DFT results

At the B2GP-PLYP-D3(BJ)//ωB97X-D3(BJ) level, the gas-phase dissociative ionization e⁻ + BCl2(NH2) → BCl(NH2) + Cl⁺ + 2 e⁻ (remark: not checked against measurements) shows a thermochemical threshold energy at 0 K of 17.99 eV.
According to CCSD(T)//ωB97X-D3(BJ), the reaction SnH₂(NH₂)₂(g) + e⁻ → SnH(NH₂)₂⁻(g) + H(g) (remark: not checked against measurements) has a thermochemical threshold energy at 0 K of 1.16 eV.
At the ωB97M-V//ωB97X-D3(BJ) level, the gas-phase dissociative ionization e⁻ + OsF3 → OsF2⁺ + F + 2 e⁻ (remark: not checked against measurements) shows a thermochemical threshold energy at 0 K of 13.82 eV.
At the r2SCAN-D4//ωB97X-D3(BJ) level, the process e⁻ + ScBr₂(NH₂) → ScBr₂ + NH₂⁻ (dissociative attachment, gas phase) (remark: not checked against measurements) shows a thermochemical threshold energy at 0 K of 3.75 eV.